DFT results

| Formula | System | Method | Remark | Result |
|---|---|---|---|---|
| Mo on S's site beside a vacancy of S in the same plane in free-standing monolayer 2H-MoS2 | - | hybrid DFT (HSE06) | not checked against measurements | E_bind for neutral defects (isolated defects minus complex) 0.40 eV |
| polar orthorhombic (Pca21) ZrO2 with Fe on 6.25% of the cation sites and compensating vacancies on 1.56% of the O sites | stress-free, one quasi-random Zr30Fe2O63 cell, uniform polarization reversal with oxygen crossing the cation planes, through Pbcm | DFT (r2SCAN) | not checked against measurements | ΔE_sw (switching barrier) 128.3 meV per formula unit; energy of the switched state relative to the initial state, with the dopant sites unchanged 5.5 meV per formula unit; switched charge density along c divided by two (P_s) 69.2 μC/cm2 |